Q: What does DFT-PBEsol give for Y3AlO6 (Cm)?
A: The average distance from the Y site to its first coordination shell is 2.249 Å.